crystal  symmetry  method  compression modulus [GPa]
V2Co  I4/mcm  PBEsol  225
TiNbIn2  P4/mmm  PET-OMAD-S (machine-learned potential)  117
AgAlCOCl4  P-1  rVV10  12
Ti3ZnAl3Si2  P-62m  PBEsol  129
Mg2CdZn2Se5  Imm2  PBEsol  55
ZrTaSi  Imma  PET-OMAD-S (machine-learned potential)  149
Hf3TaBi2P2  P3m1  PBEsol  128
Na3Ag3SbAs  R3m  PBEsol  32
BaAuSn2Ge  I4mm  SevenNet-l3i5 (machine-learned potential)  50
Cs2SrMgBi2  P-4m2  PBEsol  17
Zn3Cd2S2Te3  Cm  PBEsol  54
NaLiS  F-43m  PBEsol  34
Y2VPt3  R-3m  PET-OMat-S (machine-learned potential)  145
IrGe  R-3m  PET-OMAD-S (machine-learned potential)  181
InGa2AlN2Sb2  Pm  PET-MAD-S 1.6 (machine-learned potential)  68
CsRbNa2S2  P4mm  WC  24